Calculated properties

[TM] K4BiSb3S4Se4 (Cm) (remark: doubtful: it includes the strain energy of another functional's geometry): alloy formation enthalpy from the Cm parent compounds KBiSSe and KSbSSe = 2.286 meV atom⁻¹